Computed values

PBEsol+DMFT predicts that Ti2Mo5Co [Pmmm] has a maximum dynamically screened moment of a d shell in the paramagnetic state of 0.554 μ_B, a largest instantaneous d-shell magnetic moment of 1.775 μ_B and a m*/m_band of 1.383.
PBEsol+DMFT gives trigonal Sn2TiS3Te3 [P3m1] (cell parameters taken from Sn2ZrS3Te3) a maximum dynamically screened moment of a d shell in the paramagnetic state of 0.152 μ_B, a largest instantaneous d-shell magnetic moment of 1.474 μ_B and a m*/m_band of 1.036.
PBEsol+DMFT gives La5Nb2O12 [C2/m] a maximum dynamically screened moment of a d shell in the paramagnetic state of 0.209 μ_B, a largest instantaneous d-shell magnetic moment of 1.414 μ_B and a m*/m_band of 1.337.
PBEsol+DMFT predicts that monoclinic Pd2NiSi4 [C2/m] has a maximum dynamically screened moment of a d shell in the paramagnetic state of 0.028 μ_B, a largest instantaneous d-shell magnetic moment of 0.971 μ_B and a m*/m_band of 1.040.
PBEsol+DMFT gives MgCu2O3 [Pmmn] (-0.5% uniaxial strain along [100]) a maximum dynamically screened moment of a d shell in the paramagnetic state of 0.854 μ_B and a largest instantaneous d-shell magnetic moment of 0.937 μ_B.
PBEsol+DMFT gives tetragonal Co2Ni9As [P4/mmm] a maximum dynamically screened moment of a d shell in the paramagnetic state of 1.381 μ_B, a largest instantaneous d-shell magnetic moment of 1.784 μ_B and a m*/m_band of 2.780.
PBEsol+DMFT gives tetragonal CoNi2Pd [P4/mmm] ((001) in-plane biaxial strain of +2%, no out-of-plane cell relaxation) a maximum dynamically screened moment of a d shell in the paramagnetic state of 1.489 μ_B, a largest instantaneous d-shell magnetic moment of 1.837 μ_B and a m*/m_band of 3.502.
PBEsol+DMFT predicts that L10 PdFe (remark: not the ground state) has a maximum dynamically screened moment of a d shell in the paramagnetic state of 2.711 μ_B and a largest instantaneous d-shell magnetic moment of 2.876 μ_B.
PBEsol+DMFT gives CoPtCuAl3 [Pmm2] a maximum dynamically screened moment of a d shell in the paramagnetic state of 1.547 μ_B, a largest instantaneous d-shell magnetic moment of 1.813 μ_B and a m*/m_band of 5.125.
PBEsol+DMFT predicts that orthorhombic Co2Cu3Al3 [Pmmm] has a maximum dynamically screened moment of a d shell in the paramagnetic state of 0.325 μ_B, a largest instantaneous d-shell magnetic moment of 1.377 μ_B and a m*/m_band of 1.556.
PBEsol+DMFT gives monoclinic CoNb2O6 [C2/m] a maximum dynamically screened moment of a d shell in the paramagnetic state of 2.907 μ_B and a largest instantaneous d-shell magnetic moment of 2.929 μ_B.
PBEsol+DMFT predicts that Rb2NbVS4 [P-6m2] has a maximum dynamically screened moment of a d shell in the paramagnetic state of 0.265 μ_B and a largest instantaneous d-shell magnetic moment of 1.909 μ_B.
PBEsol+DMFT predicts that orthorhombic Ni3Se2 [Cmcm] (cell parameters taken from Ni3Te2) has a maximum dynamically screened moment of a d shell in the paramagnetic state of 0.424 μ_B, a largest instantaneous d-shell magnetic moment of 1.062 μ_B and a m*/m_band of 2.549.
PBEsol+DMFT gives rhombohedral In2PbFeCl6 [R-3] a maximum dynamically screened moment of a d shell in the paramagnetic state of 3.834 μ_B and a largest instantaneous d-shell magnetic moment of 3.857 μ_B.
PBEsol+DMFT predicts that monoclinic WV2S2Se4 [Cm] has a maximum dynamically screened moment of a d shell in the paramagnetic state of 0.418 μ_B, a largest instantaneous d-shell magnetic moment of 1.826 μ_B and a m*/m_band of 1.359.
PBEsol+DMFT gives orthorhombic V3CP [Cmcm] (+1% equibiaxial strain in (001)) a maximum dynamically screened moment of a d shell in the paramagnetic state of 0.152 μ_B, a largest instantaneous d-shell magnetic moment of 1.824 μ_B and a m*/m_band of 1.240.
PBEsol+DMFT gives tetragonal Sc2IrCo [P4/mmm] (P4/mmm-ordered, unlike-pair fraction 67%) a maximum dynamically screened moment of a d shell in the paramagnetic state of 0.296 μ_B, a largest instantaneous d-shell magnetic moment of 1.443 μ_B and a m*/m_band of 1.489.
PBEsol+DMFT predicts that orthorhombic TiO3 [Cmcm] has a maximum dynamically screened moment of a d shell in the paramagnetic state of 0.033 μ_B and a largest instantaneous d-shell magnetic moment of 1.163 μ_B.
PBEsol+DMFT gives orthorhombic Co2Pt2Fe [Imm2] a maximum dynamically screened moment of a d shell in the paramagnetic state of 2.377 μ_B and a largest instantaneous d-shell magnetic moment of 2.689 μ_B.
PBEsol+DMFT gives MnGe [P213] (+3% uniaxial strain along [001]) a maximum dynamically screened moment of a d shell in the paramagnetic state of 1.369 μ_B, a largest instantaneous d-shell magnetic moment of 2.344 μ_B and a m*/m_band of 2.925.
PBEsol+DMFT gives B20 CoGe a maximum dynamically screened moment of a d shell in the paramagnetic state of 0.124 μ_B, a largest instantaneous d-shell magnetic moment of 1.360 μ_B and a m*/m_band of 1.372.
PBEsol+DMFT predicts that Hf2MoSiC4 [P3m1] has a maximum dynamically screened moment of a d shell in the paramagnetic state of 0.184 μ_B, a largest instantaneous d-shell magnetic moment of 1.749 μ_B and a m*/m_band of 1.071.
PBEsol+DMFT predicts that Zr2IrCo [R-3m] (on the lattice of Ti2IrCo) has a maximum dynamically screened moment of a d shell in the paramagnetic state of 0.382 μ_B, a largest instantaneous d-shell magnetic moment of 1.434 μ_B and a m*/m_band of 1.314.
PBEsol+DMFT gives RuFeCoGa [F-43m] a maximum dynamically screened moment of a d shell in the paramagnetic state of 2.590 μ_B and a largest instantaneous d-shell magnetic moment of 2.808 μ_B.